DFT results

formula, symmetry, system, functional, remark, surface energy [J/m²]
BaSr3S4, P4/mmm, "(110) surface, 15.2 Å film", r2SCAN+D3(BJ), -, 0.52
Ag₂ZnF₅, Cmcm, "(010) surface, 10.8 Å film", HISS, doubtful: it includes the strain energy of another functional's geometry, 0.18
BaNiGa2, Cmcm, "(001) surface, 7.1 Å film", HSE, doubtful: it includes the strain energy of another functional's geometry, 0.84
PuTe₂ (plutonium ditelluride), P4/nmm, "(100) surface, 10.9 Å film", PET-OMat-S (machine-learned potential), -, 0.49
MgZrSe₂, P6₃/mmc, "(11-20) surface, 9.3 Å film", DFT-LDA, doubtful: it includes the strain energy of another functional's geometry, 1.30
ScZrTaO₆, P4₂nm, "(100) surface, 7.2 Å film", SevenNet-l3i5 (machine-learned potential), -, 1.07
BaPt₂In, R-3m, "(11-20) surface, 4.6 Å film", r²SCAN, -, 0.90
Sc2Co3Si, P63/mmc, "(10-10) surface, 4.3 Å film", MACE-MPA-0 (machine-learned potential), -, 1.87
MgCu₂SiSe₃Te, Cm, "(010) surface, 4.1 Å film", HSE, -, 0.37
V3Mo, Cmcm, "(010) surface, 8.4 Å film", GGA-PBEsol, -, 2.79
HgSe (mercury selenide), Pmn2₁, "(100) surface, 7.9 Å film", HSE, doubtful: it includes the strain energy of another functional's geometry, -0.11
Ba6Sr8Ni, R-3, "(0001) surface, 13.9 Å film", r²SCAN, -, 0.32
Y₈Ag₂Ga, C2/m, "(100) surface, 8.4 Å film", r²SCAN, -, 1.23
BaFeTeO₆, P312, "(11-20) surface, 7.6 Å film", MACE-MPA-0 (machine-learned potential), -, 0.65
Pt₅Cu₂Ga, Pbam, "(100) surface, 13.4 Å film", BEEF-vdW, doubtful: it includes the strain energy of another functional's geometry, 1.73
InAl₂N₃, Imm2, "(010) surface, 14.6 Å film", optB86b-vdW, doubtful: it includes the strain energy of another functional's geometry, 2.49